Simulation summary

When O5 Pb4 S3 (space group P1, no. 1) is calculated with r2SCAN meta-GGA (remark: doubtful: the cell and its end members may not have kept one structure), the E_mix (ref. PbO2 and PbS2, both Pbcn) is 237.3 meV per atom. We ran rev-vdW-DF2 on O1 Pb1 S1 (space group P21212, no. 18) (remark: doubtful: it includes the strain energy of another functional's geometry) and found that its E_mix (ref. PbO2 and PbS2, both Pbcn) is 52.95 meV per atom.